Ta substituting for Cu at the Σ5 (210)[001] symmetric tilt grain boundary in fcc Cu, one Ta atom per 0.14 nm² of boundary, pulled along its normal at 0 K with the lateral lattice held, 30-site bicrystal 3.6 Å across at its narrowest with boundaries 12 Å apart, strain counted from the clean bicrystal's length
functional: r²SCAN
Cu–Cu distance across the most strained bond at 0% strain: 2.53 Å
maximum void radius under 0% tensile strain, atomic radii not subtracted: 2.1 Å